Compound	Space group	Case	Functional	Remark	E_f [eV atom⁻¹]	lab value
Hf2Zr2FeCoNi2	No. 38	SL with (m, n) = (2, 2)	SevenNet-0 (machine-learned potential)	-	-0.4	-
Cs2KCu3AsP	No. 160	-	SCAN	doubtful: it includes the strain energy of another functional's geometry	-0.3	-
antifluorite Mg2C	-	-	LDA	-	0.2	-
KZrO3	No. 12	-	MACE-MPA-0 (machine-learned potential)	-	-2.6	-
Sn2Ge2SSe3	Pm	2 + 2 superlattice	rVV10	doubtful: it includes the strain energy of another functional's geometry	-0.4	-
ScZrN2	P4/mmm	-	optB88-vdW	doubtful: it includes the strain energy of another functional's geometry	-2.4	-
YNiPtB2C	No. 67	SL with (m, n) = (1, 1)	PBEsol	-	-0.6	-
V10PtRh	No. 47	SL with (m, n) = (1, 1)	r2SCAN	-	-0.3	-
Sc4AuCu2Cd	R-3m	-	HSE06	-	-0.4	-
Ni3Pt	No. 139	-	MACE-MPA-0 (machine-learned potential)	-	-0.1	-
BaSrAu2Si2	P-6m2	2 + 2 superlattice	MS-PBEl	doubtful: it includes the strain energy of another functional's geometry	-0.6	-
Cu2InAlS2Se2	P1	-	r2SCAN	-	-0.7	-
CaPd2Al	No. 59	-	BEEF-vdW	doubtful: it includes the strain energy of another functional's geometry	-0.7	-
Ta4MoWFe2	P4/mmm	2 + 2 superlattice	r2SCAN	doubtful	-0.1	-
NbMoS4	R3m	1 + 1 superlattice	rVV10	-	-1.1	-
AlB2	P6/mmm	-	RPA@r²SCAN	-	-0.1	formation enthalpy -67 kJ/mol (hexagonal)
Zr4Ni	No. 87	-	LDA	doubtful: it includes the strain energy of another functional's geometry	-0.1	-
HfZrGe4	No. 38	SL with (m, n) = (1, 1)	r2SCAN	-	-0.6	-
ScCoB2	Amm2	-	WC	doubtful: it includes the strain energy of another functional's geometry	-0.3	-
Pd2NiPtSi2	Pmm2	3 + 3 superlattice	PBEsol	-	-0.7	-
Cu2Ni2InSb	No. 44	SL with (m, n) = (1, 1)	PBEsol	-	0.0	-
TaTeSe3	No. 40	-	PET-MAD-S 1.6 (machine-learned potential)	-	-0.5	-
FrCsPtH2	No. 107	SL with (m, n) = (1, 1)	r2SCAN	-	-0.4	-
CrB-type YGe	-	-	AM05	doubtful: it includes the strain energy of another functional's geometry	-0.9	-
Ti2TaNbBi2	No. 99	SL with (m, n) = (1, 1)	HSE06	-	0.0	-
Ag2In2SeSTe2	No. 160	SL with (m, n) = (1, 1)	MACE-MPA-0 (machine-learned potential)	-	-0.3	-
Hf3Zr3MnInBi	P-6	1 + 1 superlattice	PBEsol	-	-0.2	-
Rb2ZrI3Br3	No. 160	SL with (m, n) = (1, 1)	HSE06	-	-1.6	-
HfV2MoN2	No. 44	-	RPA@r²SCAN	-	-0.7	-
Pt2AuZn	P4/mmm	-	r²SCAN+rVV10	doubtful: it includes the strain energy of another functional's geometry	-0.3	-
NbRuIrCu	No. 47	-	LDA	doubtful: it includes the strain energy of another functional's geometry	-0.2	-
WMoRuRh	No. 99	SL with (m, n) = (3, 3)	PBEsol	-	-0.1	-